[DFT (r2SCAN)] CaK3HP2O8 [C2/m]: distance to the next valence band = 0.05 eV
[DFT (r2SCAN)] Na3TeF [Pm-3m]: distance to the next valence band = 0.88 eV
[r2SCAN+rVV10] CuAg3Cl4 [I-42m]: distance to the next valence band = 0.51 eV
[r2SCAN+rVV10] K3BrCl2 [P-3m1]: distance to the next valence band = 0.00 eV
[r2SCAN+rVV10] Tl5Se2I [I4/mcm]: distance to the next valence band = 0.01 eV
[DFT (r2SCAN)] TiCaN2 [Pna21]: distance to the next valence band = 0.35 eV
[DFT (r2SCAN)] K6Si2O7 [P21/c]: distance to the next valence band = 0.00 eV
[DFT (r2SCAN)] La5C2Cl9 [P-1]: distance to the next valence band = 0.00 eV
[DFT (r2SCAN)] Sn4Sr4Ba3 [Immm]: distance to the next valence band = 0.13 eV
[r2SCAN+rVV10] BiPS4 [Ibca]: distance to the next valence band = 0.00 eV
[r2SCAN+rVV10] C10H20O2Si [P-1]: distance to the next valence band = 0.00 eV
[DFT (r2SCAN)] orthorhombic Ta3N5: distance to the next valence band = 0.24 eV
[DFT (r2SCAN)] Zn2Na14S9 [P-3]: distance to the next valence band = 0.00 eV
[DFT (r2SCAN)] Th2LaLiN4 [Cmcm]: distance to the next valence band = 0.02 eV
[r2SCAN+rVV10] Cs2GeI2Cl4 [I4/mmm]: distance to the next valence band = 0.00 eV
[DFT (r2SCAN)] TlAgC2O6 [R-3]: distance to the next valence band = 0.00 eV
[DFT (r2SCAN)] InPO4 [Pnma]: distance to the next valence band = 0.00 eV
[r2SCAN+rVV10] antifluorite Rb2O: distance to the next valence band = 0.00 eV
[r2SCAN+rVV10] Ca2SrBaS4 [Imma]: distance to the next valence band = 0.00 eV
[DFT (r2SCAN)] PdNi2Rb2S4 [Fmmm]: distance to the next valence band = 0.03 eV
[DFT (r2SCAN)] LiSGaF (LiSrGaF6) [P-31c]: distance to the next valence band = 0.00 eV
[DFT (r2SCAN)] Ga2SrS4 [Cccm]: distance to the next valence band = 0.00 eV
[DFT (r2SCAN)] Ca8N4Se [F-43m]: distance to the next valence band = 1.28 eV
[DFT (r2SCAN)] W2CuHoO8 [P2/c]: distance to the next valence band = 0.15 eV
[r2SCAN+rVV10] PaSr2Cs3Se6 [C2/m]: distance to the next valence band = 0.05 eV
[r2SCAN+rVV10] SrSn4Te5 [Immm]: distance to the next valence band = 0.64 eV
[r2SCAN+rVV10] C8H4ClN2OTl [P21/c]: distance to the next valence band = 0.00 eV
[DFT (r2SCAN)] SnIn2O5 [Cmcm]: distance to the next valence band = 0.05 eV
[DFT (r2SCAN)] Mo2GaKO8 [C2/c]: distance to the next valence band = 0.00 eV
[r2SCAN+rVV10] C16H12CdN10O6 [P-1]: distance to the next valence band = 0.07 eV
[DFT (r2SCAN)] BiMg2O2(PO4) [Pnma]: distance to the next valence band = 0.00 eV
[r2SCAN+rVV10] Na2InAlS4 [I-4]: distance to the next valence band = 0.31 eV